Calculated properties

AlCu₂Ga₄InLa₂ (space group Pmm2), -1.5% biaxial strain in the (100) plane / mBEEF / V/N: 19.3 Å^3/atom
BaCoO₆PbU (space group I-4m2) / DFT-PBEsol / magnetic moment: 0.10 μB per atom
SrSiS3 (space group Pm-3m) / DFT-PBEsol / electronic density of states near the Fermi level (within about 0.2 eV): 0.379 states/eV per atom / G_H: 42.42 GPa / E_VRH: 107.6 GPa / elastic stiffness constant C11: 131.9 GPa / elastic stiffness constant C12: 50.02 GPa / elastic stiffness constant C44: 43.45 GPa
Cu5SnSi (space group P4/mmm) / MS1 (remark: doubtful: it includes the strain energy of another functional's geometry) / ΔH_f: 0.02 eV/atom
BaPb₄Se₅ (space group Immm) / PET-MAD-S 1.6 (machine-learned potential) (remark: without LO-TO splitting) / highest-frequency Γ mode without LO–TO splitting: 168 cm⁻¹
Al₂Fe₂Y (space group I4/mmm) / vdW-DF-cx / electronic density of states near the Fermi level (within about 0.2 eV): 1.052 states/eV per atom / spin polarisation of the electronic states near the Fermi level: -36.18 % / maximum site-projected spin moment: 0.661 μ_B
Al₂Cu₃Zn (space group Imma), -3.6% biaxial strain in the (001) plane / AM05 / electronic density of states near the Fermi level (within about 0.4 eV): 0.186 states/eV per atom
CrWZr₁₀ (space group P-1) / PET-OMat-S (machine-learned potential) / bulk modulus B_0: 85 GPa
disodium peroxide (NaO) (space group Cmce) / DFT-PBEsol / cell parameter a: 6.014 Å / lattice parameter b: 6.155 Å / cell length c: 5.597 Å / crystal density: 2.500 g/cm³ / avg. NN distance r_NN: 1.929 Å; vs observed: NaO (P-62m): density 2.61 g/cm³
S₄SeTe₃W₄ (space group Cm) / PET-MAD-S 1.6+D3(BJ) (machine-learned potential) / V/N: 20.9 Å^3/atom
Pd₂Pt₅Zn (space group I4/mmm), -1.2% biaxial strain in the (100) plane / DFT-r2SCAN / cell length c: 15.54 Å / crystal density: 17.54 g/cm³ / avg. NN distance r_NN: 2.711 Å / shortest Pt–neighbor distance in the first coordination shell: 2.700 Å / distance from Pt to its farthest first-shell neighbor: 2.836 Å / out-of-plane strain normal to (100): 1.623 %
Ni₅V (space group Cmmm), -3% uniaxial strain along [001] / SevenNet-0 (machine-learned potential) / V/N: 10.9 Å^3/atom
At₂Pb (space group P6₃mc) / r2SCAN+rVV10 / harmonic mean of the directional hole effective masses: 0.563 m_0
Al₅Co₄Mn (space group P4/mmm) / DFT-PBEsol / V/N: 11.5 Å^3/atom
CuRuSr₂Zn₆ (space group C2/m), +3% biaxial strain in the (001) plane, other dimensions held / DFT-HSE06 / electronic density of states near the Fermi level (within about 0.2 eV): 0.309 states/eV per atom / strain energy E_s: 13.20 meV atom⁻¹ / half-trace of the in-plane stress tensor (compression negative): 3.046 GPa
Mg₂O₆SiZr (space group R3) / RPA@r2SCAN / ΔH_f: -3.13 eV/atom